Computed values

crystal & space group & case & method & N(E) within ~0.4 eV of E$_F$ [states/eV per atom] \\
\hline
RuGe & Pnma & fixed NiGe cell & r²SCAN+rVV10 & 0.748 \\